## Ti3W2Ru (space group P4/mmm)
DFT (PBEsol) results
calculated band gap: 0.0 eV

## ordered MoS0.5SeTe0.5 (space group R3m), (0001)-plane biaxial strain: +2.4%
r2SCAN+D3(BJ) results
volume: 22 Å³/atom

## Pt2CuAg5 (space group I4/mmm)
DFT (PBEsol) results
volume: 16 Å³/atom

## CdCrF6 (space group R-3)
HSE06 hybrid DFT results
largest spin moment on one atom: 1.735 μB